Task: estimate the r²SCAN result for BaCdSe4Ti in P2_1/m, monoclinic (remark: doubtful).
Answer: CBM effective mass 1.68 m_0

Task: estimate the PET-OMat-S (machine-learned potential) result for AlBGa4N6 in P3m1, trigonal (remark: doubtful: the cell is unstable against strain in DFT).
Answer: elastic stiffness coefficient c11 228.6 GPa, elastic stiffness coefficient c12 229.2 GPa, elastic stiffness coefficient c13 80.62 GPa, elastic stiffness coefficient c33 446.1 GPa and elastic stiffness coefficient c44 90.72 GPa

Q: What does HSE give for RbTlAg2Te2 in P-3m1?
A: The formation energy from the elements is -0.54 eV atom⁻¹.

Q: What does GGA-PBEsol give for AgCo2Mg6 in P-3m1, trigonal (remark: without LO-TO splitting)?
A: The highest Γ-point phonon frequency is 329 cm⁻¹.